Calculated properties

| Crystal | Symmetry | Theory | avg. NN distance at the Ag site (10 neighbors) [Å] |
|---|---|---|---|
| NiAgIn2 | C2/m | PBEsol | 2.770 |
| RuPtAg2Al8 | C2 | PBE | 2.676 |